DFT results

When a Ga2GeMgSb4(1 2 1) slab in I-4 is calculated with r²SCAN, the surface energy σ is 0.5 J m-2.
When an Al3Mg2Si5(1 0 1) slab in P4/mmm is calculated with r²SCAN (remark: perhaps lowered by a distortion), the surface energy σ is 0.5 J m-2.
When the (10-14) surface of CdGe8S in R3m is calculated with r²SCAN, the surface energy σ is 0.9 J m-2.
We ran r²SCAN on a Bi3O11Os3(1 1 1) slab in Pn-3 and found that its surface energy σ is 1.2 J m-2.
We ran r²SCAN on a BiCsO6U(1 0 1) slab in Imma and found that its surface energy σ is 0.5 J m-2.
When the (0001) surface of MgAs2I2 in R-3m is calculated with r2SCAN+rVV10, the surface energy σ is 0.1 J m-2.
We ran r²SCAN on an Ag2Mg5Sb4(1 0 2) slab in I-4 and found that its surface energy σ is 0.5 J m-2.
When the (01-1) surface of Hf7ZrO16 in P1 is calculated with r²SCAN, the surface energy σ is 1.4 J m-2.
We ran r2SCAN+D4 on an AsBr2Hf4N4(0001) slab in R-3m and found that its surface energy σ is 0.1 J m-2.
We ran r²SCAN on an Ac2Be2O5(1 0 1) slab in C2/c and found that its surface energy σ is 1.2 J m-2.
We ran r2SCAN+rVV10 on a CY(1 1 1) slab in C2/m and found that its surface energy σ is 1.1 J m-2.
We ran r2SCAN+rVV10 on the (211) surface of LiTe3 in Im-3m and found that its surface energy σ is 0.4 J m-2.
We ran r2SCAN+rVV10 on the (011) surface of Li2ZnTe2 in Fdd2 and found that its surface energy σ is 0.4 J m-2.
We ran r2SCAN+rVV10 on an O5Ra3S2Sn2(0 0 1) slab in I4/mmm and found that its surface energy σ is 0.3 J m-2.
We ran r2SCAN+rVV10 on the (010) surface of Li2BeSnTe4 in Pc and found that its surface energy σ is 0.3 J m-2.
When a 1T'''-MoS2(2-1-13) slab is calculated with r2SCAN+rVV10, the surface energy σ is 0.5 J m-2.
We ran r2SCAN+U on an AlBNiO4(0 1 1) slab in Pnma and found that its surface energy σ is 1.6 J m-2.
When a S(10-11) slab in R-3 is calculated with r2SCAN+rVV10, the surface energy σ is 0.1 J m-2.
When a FO(1 1 2) slab in C2/c is calculated with r2SCAN+rVV10, the surface energy σ is 0.1 J m-2.
When an Au4Sc3Zr(1 1 0) slab in Im-3m is calculated with r²SCAN, the surface energy σ is 1.3 J m-2.
We ran r²SCAN on a wurtzite FLi(11-20) slab and found that its surface energy σ is 0.6 J m-2. As measured, FLi (Fm-3m) has a surface energy of 0.34 J/m² (single crystal).
When a C3ScW2(10-13) slab in P6_3/mmc is calculated with r²SCAN, the surface energy σ is 2.9 J m-2.
When a La2LiMg16(10-11) slab in R3m is calculated with r²SCAN, the surface energy σ is 0.8 J m-2.
We ran r²SCAN on a Cu2HgSiTe4(2 3 0) slab in Pmn2_1 and found that its surface energy σ is 0.3 J m-2.